First-principles data

Ca2ZnN2 in I4/mmm, +2.4% biaxial strain in the (001) plane; GLLB-SC; average electron effective mass: 0.45 m0
Sr₂GaTaO₆ (strontium gallium tantalate) in Fm-3m, no. 225; PBE; average electron effective mass: 1.14 m0
Sb₂Se₂Te, isolated sheet, under an in-plane biaxial strain of -1.6%; PBE+D3(BJ); average electron effective mass: 0.13 m0
Ag₃RbO₂ in P-3m1, no. 164; PBE; average electron effective mass: 1.65 m0
Li₃SbO₄ (lithium orthoantimonate) in P-43m, no. 215; PBEsol+D3(BJ); average electron effective mass: 0.79 m0
Zn5S4Se in Imm2; LDA; average electron effective mass: 0.14 m0
ZnMgSe₂ in Cm, no. 8; r2SCAN; average electron effective mass: 0.18 m0
SeS₂ (selenium disulfide) in C2, no. 5, at 2 gigapascals; revPBE+D3(BJ) (remark: doubtful); average electron effective mass: 0.25 m0
MoW₃O₁₂ in I4mm, no. 107, -2.4% axial strain in the [110] direction; r2SCAN; average electron effective mass: 0.27 m0
MoK₃Br₆ in Fm-3m, no. 225; PBEsol (remark: doubtful); average electron effective mass: 1.60 m0
GeWO₅ in Pm, no. 6; r2SCAN; average electron effective mass: 0.70 m0
Ga₃InN₄ in P3m1, no. 156, -2% axial strain in the [0001] direction; mBJ; average electron effective mass: 0.22 m0
CuInW2O8 in C2/c; PBEsol (remark: doubtful); average electron effective mass: 1.31 m0
GeSi₂N₄ in P2₁/m, no. 11; GFN1-xTB (tight binding); average electron effective mass: 0.98 m0
SrO (strontium oxide), isolated sheet; PBE; average electron effective mass: 0.82 m0
Cu2ClBr in P3m1; r2SCAN; average electron effective mass: 0.23 m0
CdPb₃SSe₃ in R3m, no. 160, biaxial ε∥ = +2%, (0001) plane; PBE; average electron effective mass: 0.13 m0
Mg3HgS2Se2 in Cm, on the lattice of Cd3HgS2Se2; GLLB-SC; average electron effective mass: 0.20 m0
Sc₃LaO₆ in P3m1, no. 156; r2SCAN; average electron effective mass: 1.23 m0
PbSi4C7 in P-6; GFN1-xTB (tight binding); average electron effective mass: 0.21 m0
SnSiO₄ in Cmmm, no. 65; vdW-DF-cx; average electron effective mass: 0.24 m0
Al₃GaN₄ in P-43m, no. 215, biaxial ε∥ = +1.6%, (001) plane; r2SCAN; average electron effective mass: 0.45 m0
CsRbSiBrI5 in Imm2, +2.4% biaxial strain in the (001) plane; PBE; average electron effective mass: 0.43 m0
Zn₂MgO₃ in Imm2, no. 44, at 10 gigapascals; vdW-DF-cx; average electron effective mass: 0.24 m0
Al₂GaP₃ in P3m1, no. 156, -2.4% biaxial strain parallel to (0001), zero out-of-plane strain; PBEsol+D3; average electron effective mass: 0.32 m0
NaRbO in P4/nmm, no. 129; PBEsol; average electron effective mass: 0.38 m0
Ga₂CdMgSc₂O₈ in Pm, no. 6; PBEsol; average electron effective mass: 0.36 m0
CaV2O6 in C2/m, at 3 GPa; LDA; average electron effective mass: 1.51 m0
ZnPbSe₂ in P3m1, no. 156; rev-vdW-DF2; average electron effective mass: 0.35 m0
Al₃ScN₄ in Cm, no. 8, biaxial ε∥ = +2%, (100) plane; r2SCAN; average electron effective mass: 0.33 m0
Ti2N2O in Cmc21; PBEsol; average electron effective mass: 0.91 m0
BeCdSSe in P3m1, no. 156; PBE; average electron effective mass: 0.17 m0